Computed values

DFT-r2SCAN predicts that B3NAs2 (Imm2) has a calculated E_gap of 0.4 eV.